Relaxed structures from a DFT study of As on Ge's site at the 90° Shockley partial in Ge (Fd-3m)

They can include metastable forms and reference structures, such as a clean host or a free molecule. Learned potentials proposed many of the starting structures, and made any amorphous part.

The defect in the dipole's cell (AsGe575, charge -1), relaxed in r2SCAN:
576
Lattice="19.6666 -19.7399 -0.006 21.9507 19.7399 -0.0039 0 0 16.0607" pbc="T T T"
Ge 17.186 -13.563 0.033
Ge 24.108 -13.556 0.036
Ge 19.496 -12.74 0.027
Ge 26.375 -12.684 0.03
Ge 12.453 -10.291 0.026
Ge 7.8 -6.949 0.049
Ge 10.131 -6.043 0.045
Ge 32.08 3.504 0.034
Ge 32.074 6.029 0.03
Ge 34.405 6.943 0.033
Ge 27.414 9.454 0.001
Ge 22.748 10.283 -0.004
Ge 29.755 10.286 0.027
Ge 15.841 12.702 0.026
Ge 22.713 12.745 0.031
Ge 18.109 13.57 0.031
Ge 25.025 13.567 0.042
Ge 21.938 -16.856 0.085
Ge 17.285 -16.025 0.067
Ge 10.121 -3.52 0.068
Ge 33.204 -2.96 0.07
Ge 5.278 -2.87 0.105
Ge 39.647 -0.411 0.145
Ge 36.93 2.872 0.072
Ge 9.04 3.029 0.114
Ge 4.541 3.729 0.092
Ge 18.009 16.02 0.075
Ge 24.922 16.028 0.081
Ge 20.279 16.866 0.08
Ge 2.592 0.423 0.178
Ge 37.297 0.412 0.184
Ge 32.633 -0.576 0.292
Ge 4.944 -0.409 0.254
Ge 9.49 0.651 0.542
Ge 11.862 0.669 1.499
Ge 30.364 -0.585 1.639
Ge 16.442 -0.414 1.778
Ge 18.8 0.413 1.849
Ge 25.702 0.426 1.841
Ge 29.775 -10.222 1.948
Ge 27.514 -6.19 1.945
Ge 27.578 -3.756 1.898
Ge 20.768 -3.703 1.919
Ge 13.729 -3.63 1.902
Ge 29.877 -2.975 1.916
Ge 16.131 -2.864 1.902
Ge 23.097 -2.859 1.918
Ge 23.359 -0.404 1.875
Ge 19.097 2.866 1.904
Ge 26.064 2.873 1.921
Ge 12.308 3.05 1.869
Ge 28.466 3.644 1.927
Ge 21.43 3.708 1.92
Ge 14.62 3.758 1.887
Ge 14.679 6.198 1.928
Ge 10.121 7.103 1.943
Ge 12.43 10.243 1.946
Ge 13.667 -13.599 2.048
Ge 20.662 -13.565 2.041
Ge 15.991 -12.752 2.034
Ge 22.954 -12.735 2.037
Ge 15.968 -10.278 2.003
Ge 22.913 -10.28 1.997
Ge 18.297 -9.458 1.994
Ge 11.288 -9.427 2.035
Ge 25.203 -9.438 1.989
Ge 32.095 -7.077 1.963
Ge 18.33 -6.992 1.957
Ge 25.215 -6.995 1.955
Ge 11.303 -6.916 2.041
Ge 20.658 -6.165 1.953
Ge 34.365 -6.232 2.031
Ge 13.661 -6.116 1.958
Ge 28.54 6.125 1.975
Ge 21.543 6.17 1.955
Ge 7.851 6.257 2.05
Ge 30.905 6.91 2.03
Ge 16.981 6.999 1.951
Ge 23.874 6.996 1.966
Ge 17.002 9.444 1.987
Ge 30.921 9.422 2.034
Ge 23.909 9.461 2
Ge 19.294 10.286 1.997
Ge 26.239 10.279 2.012
Ge 19.254 12.741 2.035
Ge 26.214 12.752 2.045
Ge 21.548 13.571 2.044
Ge 18.479 -16.852 2.083
Ge 20.769 -16.022 2.083
Ge 6.589 -6.147 2.062
Ge 34.286 -3.803 2.087
Ge 6.51 -3.672 2.099
Ge 36.518 -2.877 2.073
Ge 8.828 -2.769 2.115
Ge 33.369 2.75 2.068
Ge 5.689 2.896 2.11
Ge 35.686 3.665 2.067
Ge 7.911 3.825 2.11
Ge 21.44 16.027 2.082
Ge 23.732 16.857 2.095
Ge 1.479 -0.418 2.178
Ge 36.147 -0.426 2.191
Ge 40.749 0.425 2.154
Ge 33.743 0.287 2.301
Ge 6.055 0.444 2.285
Ge 8.434 -0.325 2.477
Ge 12.929 -0.31 3.583
Ge 29.185 0.316 3.668
Ge 26.814 -0.411 3.829
Ge 15.325 0.427 3.76
Ge 30.956 -3.921 3.915
Ge 17.278 -3.7 3.918
Ge 24.217 -3.693 3.924
Ge 19.636 -2.875 3.923
Ge 26.533 -2.861 3.908
Ge 12.56 -2.761 3.901
Ge 19.909 -0.42 3.87
Ge 22.254 0.428 3.887
Ge 29.624 2.762 3.924
Ge 15.669 2.873 3.887
Ge 22.559 2.882 3.927
Ge 17.988 3.697 3.915
Ge 24.919 3.708 3.933
Ge 11.258 3.935 3.901
Ge 11.262 6.337 3.94
Ge 13.576 7.043 3.938
Ge 17.183 -13.564 4.047
Ge 19.494 -12.741 4.042
Ge 26.371 -12.69 4.046
Ge 12.452 -10.291 4.041
Ge 19.46 -10.279 4.006
Ge 26.336 -10.257 4.001
Ge 14.791 -9.454 4.007
Ge 21.77 -9.45 4
Ge 28.626 -9.445 3.959
Ge 14.822 -6.968 3.97
Ge 21.799 -6.99 3.965
Ge 28.624 -7.028 3.951
Ge 30.936 -6.319 3.952
Ge 17.174 -6.167 3.96
Ge 24.107 -6.15 3.96
Ge 32.072 6.03 4.047
Ge 18.093 6.156 3.954
Ge 25.027 6.174 3.972
Ge 34.404 6.943 4.047
Ge 20.404 6.994 3.967
Ge 27.381 6.975 3.985
Ge 13.579 9.464 3.959
Ge 20.436 9.455 4.001
Ge 27.413 9.457 4.018
Ge 15.87 10.272 3.997
Ge 22.748 10.282 4.012
Ge 29.755 10.286 4.042
Ge 15.837 12.706 4.042
Ge 22.713 12.744 4.046
Ge 18.105 13.573 4.045
Ge 21.938 -16.857 4.099
Ge 17.282 -16.025 4.081
Ge 24.105 -13.56 4.051
Ge 7.801 -6.949 4.064
Ge 10.132 -6.043 4.06
Ge 10.121 -3.52 4.084
Ge 33.167 -2.989 4.105
Ge 5.279 -2.87 4.119
Ge 36.924 2.871 4.085
Ge 9.041 3.029 4.13
Ge 32.081 3.503 4.052
Ge 4.54 3.727 4.107
Ge 25.025 13.566 4.057
Ge 17.995 16.024 4.084
Ge 24.923 16.027 4.095
Ge 20.269 16.866 4.091
Ge 39.621 -0.412 4.158
Ge 2.596 0.423 4.19
Ge 37.259 0.409 4.193
Ge 4.948 -0.409 4.267
Ge 32.67 -0.604 4.421
Ge 9.492 0.651 4.556
Ge 11.862 0.67 5.513
Ge 30.338 -0.628 5.575
Ge 16.441 -0.413 5.797
Ge 20.774 -3.703 5.934
Ge 27.589 -3.742 5.921
Ge 13.729 -3.63 5.918
Ge 29.896 -3.015 5.897
Ge 16.131 -2.863 5.919
Ge 23.106 -2.859 5.931
Ge 23.373 -0.405 5.892
Ge 18.797 0.414 5.871
Ge 25.724 0.424 5.857
Ge 19.097 2.866 5.921
Ge 26.068 2.872 5.936
Ge 12.307 3.051 5.884
Ge 28.473 3.635 5.941
Ge 21.43 3.708 5.938
Ge 14.619 3.76 5.902
Ge 14.678 6.201 5.943
Ge 15.993 -12.749 6.05
Ge 15.969 -10.276 6.019
Ge 22.915 -10.278 6.012
Ge 29.776 -10.222 5.963
Ge 18.298 -9.457 6.009
Ge 25.205 -9.434 6.004
Ge 32.088 -7.083 5.964
Ge 18.331 -6.991 5.973
Ge 25.225 -6.99 5.97
Ge 20.66 -6.164 5.969
Ge 27.523 -6.18 5.953
Ge 34.358 -6.232 6.045
Ge 13.661 -6.116 5.973
Ge 28.542 6.12 5.987
Ge 21.543 6.17 5.972
Ge 30.905 6.912 6.046
Ge 16.979 7.001 5.965
Ge 23.873 6.997 5.983
Ge 10.121 7.103 5.96
Ge 17.001 9.446 6
Ge 30.92 9.423 6.049
Ge 23.908 9.462 6.017
Ge 12.432 10.243 5.967
Ge 19.293 10.287 6.011
Ge 26.239 10.279 6.03
Ge 19.253 12.742 6.047
Ge 18.479 -16.85 6.095
Ge 20.77 -16.021 6.097
Ge 13.668 -13.592 6.063
Ge 20.663 -13.564 6.056
Ge 22.955 -12.733 6.052
Ge 11.288 -9.426 6.05
Ge 11.303 -6.915 6.056
Ge 6.589 -6.147 6.077
Ge 34.299 -3.801 6.096
Ge 6.51 -3.672 6.114
Ge 36.526 -2.88 6.099
Ge 8.828 -2.769 6.129
Ge 33.377 2.767 6.094
Ge 5.689 2.895 6.125
Ge 35.695 3.673 6.084
Ge 7.911 3.825 6.125
Ge 7.851 6.257 6.065
Ge 26.214 12.752 6.061
Ge 21.547 13.572 6.057
Ge 21.438 16.028 6.092
Ge 23.731 16.857 6.106
Ge 1.48 -0.418 6.185
Ge 36.161 -0.428 6.231
Ge 40.75 0.427 6.156
Ge 6.058 0.444 6.299
Ge 33.768 0.316 6.386
Ge 8.435 -0.325 6.492
Ge 12.926 -0.309 7.598
Ge 29.285 0.306 7.685
Ge 26.88 -0.41 7.827
Ge 15.32 0.429 7.776
Ge 30.955 -3.902 7.927
Ge 17.282 -3.699 7.933
Ge 24.222 -3.687 7.942
Ge 19.643 -2.874 7.938
Ge 26.539 -2.856 7.923
Ge 12.558 -2.761 7.916
Ge 19.918 -0.419 7.886
Ge 22.268 0.426 7.904
Ge 29.645 2.763 7.937
Ge 15.667 2.876 7.903
Ge 22.564 2.881 7.943
Ge 17.986 3.699 7.93
Ge 11.258 3.935 7.917
Ge 19.463 -10.276 8.022
Ge 26.34 -10.254 8.015
Ge 14.793 -9.451 8.023
Ge 21.773 -9.447 8.015
Ge 28.629 -9.437 7.972
Ge 14.823 -6.966 7.986
Ge 21.804 -6.986 7.98
Ge 28.631 -7.018 7.961
Ge 30.944 -6.304 7.957
Ge 17.176 -6.166 7.975
Ge 24.113 -6.145 7.973
Ge 24.925 3.704 7.951
Ge 18.091 6.158 7.969
Ge 25.029 6.171 7.987
Ge 11.262 6.337 7.955
Ge 13.576 7.042 7.957
Ge 20.402 6.996 7.982
Ge 27.385 6.966 8.001
Ge 13.579 9.461 7.976
Ge 20.434 9.456 8.015
Ge 27.415 9.452 8.033
Ge 15.871 10.27 8.011
Ge 22.746 10.284 8.027
Ge 21.938 -16.856 8.112
Ge 17.29 -16.02 8.096
Ge 17.187 -13.559 8.062
Ge 24.107 -13.559 8.065
Ge 19.498 -12.737 8.057
Ge 26.373 -12.688 8.061
Ge 12.454 -10.286 8.056
Ge 7.8 -6.949 8.079
Ge 10.131 -6.043 8.075
Ge 10.12 -3.52 8.099
Ge 33.181 -3 8.118
Ge 5.277 -2.871 8.133
Ge 36.934 2.878 8.101
Ge 9.04 3.029 8.145
Ge 32.09 3.521 8.073
Ge 4.54 3.728 8.121
Ge 32.077 6.042 8.064
Ge 34.409 6.949 8.064
Ge 29.754 10.286 8.057
Ge 15.837 12.704 8.051
Ge 22.712 12.746 8.06
Ge 18.106 13.571 8.06
Ge 25.024 13.567 8.071
Ge 18.01 16.022 8.102
Ge 24.92 16.028 8.109
Ge 20.28 16.865 8.108
Ge 39.648 -0.411 8.167
Ge 2.598 0.423 8.199
Ge 37.3 0.421 8.206
Ge 4.948 -0.409 8.278
Ge 32.737 -0.614 8.501
Ge 9.49 0.651 8.572
Ge 11.86 0.669 9.53
Ge 30.401 -0.621 9.638
Ge 16.439 -0.413 9.809
Ge 27.602 -3.731 9.938
Ge 13.728 -3.629 9.932
Ge 29.913 -3.005 9.919
Ge 16.13 -2.863 9.932
Ge 23.115 -2.856 9.949
Ge 23.407 -0.404 9.901
Ge 18.797 0.415 9.881
Ge 25.775 0.415 9.867
Ge 19.097 2.867 9.935
Ge 12.307 3.051 9.9
Ge 14.618 3.761 9.919
Ge 15.973 -10.271 10.034
Ge 22.919 -10.275 10.027
Ge 29.777 -10.22 9.976
Ge 18.301 -9.453 10.025
Ge 25.209 -9.429 10.018
Ge 32.087 -7.075 9.973
Ge 18.335 -6.988 9.987
Ge 25.231 -6.984 9.984
Ge 20.664 -6.161 9.983
Ge 27.529 -6.17 9.963
Ge 13.661 -6.115 9.988
Ge 20.78 -3.699 9.951
Ge 26.08 2.867 9.951
Ge 28.487 3.621 9.961
Ge 21.43 3.709 9.951
Ge 28.548 6.11 10.005
Ge 14.677 6.202 9.961
Ge 21.542 6.171 9.986
Ge 16.979 7.001 9.981
Ge 23.873 6.997 9.997
Ge 10.121 7.105 9.974
Ge 17.001 9.446 10.015
Ge 23.908 9.462 10.03
Ge 12.431 10.249 9.982
Ge 19.293 10.286 10.027
Ge 26.238 10.279 10.043
Ge 18.484 -16.848 10.111
Ge 20.774 -16.018 10.112
Ge 13.676 -13.585 10.079
Ge 20.666 -13.561 10.071
Ge 16 -12.744 10.065
Ge 22.958 -12.73 10.066
Ge 11.288 -9.425 10.066
Ge 11.303 -6.915 10.071
Ge 34.362 -6.239 10.058
Ge 6.588 -6.147 10.092
Ge 34.31 -3.812 10.106
Ge 6.508 -3.672 10.129
Ge 36.536 -2.883 10.112
Ge 8.826 -2.769 10.144
Ge 33.392 2.778 10.109
Ge 5.688 2.896 10.14
Ge 35.706 3.683 10.099
Ge 7.91 3.826 10.14
Ge 7.851 6.258 10.08
Ge 30.907 6.915 10.064
Ge 30.92 9.425 10.065
Ge 19.255 12.741 10.062
Ge 26.213 12.753 10.074
Ge 21.548 13.571 10.072
Ge 21.441 16.026 10.112
Ge 23.733 16.857 10.124
Ge 1.491 -0.417 10.197
Ge 36.216 -0.426 10.234
Ge 40.769 0.431 10.169
Ge 6.053 0.444 10.314
Ge 33.856 0.346 10.419
Ge 8.431 -0.325 10.507
Ge 12.925 -0.31 11.613
Ge 29.335 0.275 11.774
Ge 15.321 0.427 11.79
Ge 30.979 -3.893 11.947
Ge 17.28 -3.698 11.946
Ge 12.557 -2.761 11.931
Ge 26.552 -2.849 11.943
Ge 19.921 -0.418 11.892
Ge 26.91 -0.405 11.862
Ge 22.274 0.426 11.905
Ge 15.668 2.874 11.917
Ge 17.987 3.699 11.945
Ge 11.258 3.935 11.932
Ge 19.465 -10.274 12.037
Ge 26.341 -10.252 12.03
Ge 14.794 -9.45 12.038
Ge 21.776 -9.445 12.03
Ge 28.63 -9.435 11.985
Ge 14.824 -6.965 12
Ge 21.806 -6.984 11.995
Ge 28.631 -7.015 11.972
Ge 30.942 -6.296 11.968
Ge 17.176 -6.165 11.989
Ge 24.116 -6.143 11.987
Ge 24.232 -3.684 11.961
Ge 19.64 -2.873 11.95
Ge 29.652 2.75 11.966
Ge 22.565 2.881 11.954
Ge 24.927 3.703 11.961
Ge 18.092 6.158 11.984
Ge 25.03 6.17 11.999
Ge 11.262 6.338 11.97
Ge 13.575 7.046 11.974
Ge 20.403 6.995 11.996
Ge 27.385 6.968 12.013
Ge 13.578 9.468 11.992
Ge 20.435 9.456 12.031
Ge 27.414 9.453 12.046
Ge 15.872 10.269 12.028
Ge 22.747 10.284 12.042
Ge 21.938 -16.856 12.129
Ge 17.292 -16.019 12.111
Ge 17.191 -13.558 12.078
Ge 24.107 -13.558 12.081
Ge 19.501 -12.736 12.073
Ge 26.374 -12.686 12.076
Ge 12.455 -10.286 12.072
Ge 7.799 -6.948 12.094
Ge 10.13 -6.043 12.091
Ge 10.119 -3.52 12.114
Ge 33.203 -2.981 12.119
Ge 5.278 -2.87 12.149
Ge 36.938 2.879 12.117
Ge 32.093 3.52 12.087
Ge 4.541 3.729 12.137
Ge 32.08 6.04 12.079
Ge 34.411 6.95 12.08
Ge 29.754 10.287 12.072
Ge 15.84 12.701 12.064
Ge 22.712 12.745 12.076
Ge 18.109 13.569 12.076
Ge 25.025 13.567 12.087
Ge 18.005 16.019 12.121
Ge 24.922 16.028 12.125
Ge 20.278 16.864 12.127
Ge 39.671 -0.41 12.178
Ge 2.595 0.423 12.219
Ge 37.335 0.424 12.214
Ge 9.04 3.03 12.16
Ge 4.946 -0.409 12.296
Ge 32.761 -0.59 12.459
Ge 9.488 0.651 12.588
Ge 11.859 0.669 13.545
Ge 30.472 -0.58 13.786
Ge 16.443 -0.413 13.822
Ge 13.728 -3.629 13.947
Ge 29.889 -2.963 13.906
Ge 16.13 -2.863 13.947
Ge 23.388 -0.403 13.912
Ge 18.801 0.414 13.892
Ge 25.747 0.417 13.873
Ge 19.098 2.866 13.948
Ge 12.307 3.05 13.915
Ge 14.619 3.758 13.933
Ge 15.973 -10.272 14.049
Ge 22.917 -10.276 14.043
Ge 29.775 -10.22 13.989
Ge 18.301 -9.454 14.039
Ge 25.208 -9.431 14.033
Ge 32.093 -7.067 13.977
Ge 18.333 -6.989 14.002
Ge 25.224 -6.987 14
Ge 20.662 -6.162 13.997
Ge 27.523 -6.177 13.975
Ge 13.661 -6.115 14.003
Ge 20.774 -3.701 13.962
Ge 27.588 -3.739 13.97
Ge 23.105 -2.856 13.959
Ge 26.075 2.867 13.964
Ge 28.479 3.633 13.97
Ge 21.431 3.708 13.964
Ge 28.545 6.117 14.017
Ge 14.679 6.198 13.974
Ge 21.544 6.17 14
Ge 16.98 7 13.997
Ge 23.875 6.996 14.01
Ge 10.121 7.105 13.99
Ge 17.002 9.445 14.032
Ge 23.908 9.461 14.045
Ge 12.429 10.251 14.003
Ge 19.294 10.286 14.043
Ge 18.482 -16.85 14.128
Ge 20.772 -16.02 14.129
Ge 13.678 -13.587 14.095
Ge 20.665 -13.563 14.087
Ge 16 -12.744 14.08
Ge 22.957 -12.731 14.082
Ge 11.288 -9.426 14.082
Ge 11.303 -6.915 14.086
Ge 34.37 -6.243 14.076
Ge 6.588 -6.147 14.108
Ge 34.298 -3.82 14.111
Ge 6.508 -3.671 14.145
Ge 36.529 -2.885 14.133
Ge 33.395 2.77 14.116
Ge 35.704 3.682 14.114
Ge 7.851 6.258 14.095
Ge 30.907 6.913 14.077
Ge 30.92 9.424 14.079
Ge 26.239 10.279 14.057
Ge 19.255 12.741 14.079
Ge 26.213 12.752 14.09
Ge 21.549 13.571 14.089
Ge 21.443 16.027 14.128
Ge 23.734 16.857 14.14
Ge 8.827 -2.769 14.16
Ge 1.486 -0.417 14.22
Ge 36.237 -0.426 14.226
Ge 40.761 0.428 14.195
Ge 5.689 2.896 14.156
Ge 7.91 3.826 14.156
Ge 6.052 0.444 14.331
Ge 33.894 0.341 14.387
Ge 8.431 -0.325 14.523
Ge 12.928 -0.31 15.627
Ge 29.195 0.315 15.766
Ge 15.325 0.427 15.804
Ge 12.559 -2.761 15.946
Ge 19.915 -0.419 15.908
Ge 26.824 -0.406 15.89
Ge 22.263 0.426 15.92
Ge 15.669 2.873 15.932
Ge 11.258 3.934 15.947
Ge 26.341 -10.248 16.046
Ge 21.771 -9.449 16.045
Ge 28.636 -9.436 16.002
Ge 14.822 -6.968 16.016
Ge 21.799 -6.989 16.01
Ge 28.61 -7.012 15.993
Ge 30.942 -6.34 15.996
Ge 17.175 -6.167 16.004
Ge 24.107 -6.149 16.004
As 30.948 -3.901 15.966
Ge 17.28 -3.7 15.961
Ge 24.208 -3.691 15.974
Ge 19.639 -2.875 15.966
Ge 26.518 -2.854 15.961
Ge 29.621 2.764 15.981
Ge 22.562 2.881 15.97
Ge 17.988 3.697 15.959
Ge 24.923 3.705 15.974
Ge 18.093 6.157 15.999
Ge 25.029 6.171 16.015
Ge 11.263 6.336 15.985
Ge 13.577 7.04 15.986
Ge 20.404 6.994 16.011
Ge 27.384 6.971 16.027
Ge 13.582 9.46 16.005
Ge 20.436 9.455 16.046
Ge 15.873 10.268 16.045
Ge 19.461 -10.278 16.052
Ge 14.792 -9.453 16.052
